[r²SCAN] β-Ga₂O₃ (space group C2/m) doped with 1.6×10²¹ cm⁻³ Ce (4.17% substitution on the Ga sublattice), dopants: neutral and periodic, site neighbors: 6 O, lattice: undoped r2SCAN, site symmetry: m, SOC: off (remark: not checked against measurements; dopant states pin the Fermi level, so the carrier count is an estimate): mean energy of the lowest majority-spin Ce f level in the conduction band (above the valence band edge) = 3.68 eV, bottom of the lowest majority-spin Ce f level in the conduction band (above the valence band edge) = 3.67 eV, top of the lowest majority-spin Ce f level in the conduction band (above the valence band edge) = 3.68 eV, filling of the lowest majority-spin Ce f level in the conduction band = 81 %, share on Ce of the lowest majority-spin Ce f level in the conduction band = 98 %